DFT results

- tetragonal (P42/nmc) Hf0.5Zr0.5O2 with Y on 6.25% of the cation sites and compensating vacancies on 1.56% of the O sites, clamped to the polar phase's (001) plane at -2% biaxial strain, in its own lowest orientation, one quasi-random Hf15Zr15Y2O63 cell: PBEsol (remark: not checked against measurements) shortest pseudocubic lattice parameter 4.949 Å, pseudocubic lattice parameter bpc, with apc ≤ bpc ≤ cpc 5.117 Å, max(apc, bpc, cpc) 5.148 Å
- polar orthorhombic (Pca21) ZrO2 with Ti on 6.25% of the cation sites, clamped to the polar phase's (001) plane at -3% biaxial strain, in its own lowest orientation, one quasi-random Zr30Ti2O64 cell: r2SCAN+rVV10 (remark: not checked against measurements) shortest pseudocubic lattice parameter 4.889 Å, pseudocubic lattice parameter bpc, with apc ≤ bpc ≤ cpc 5.106 Å, max(apc, bpc, cpc) 5.313 Å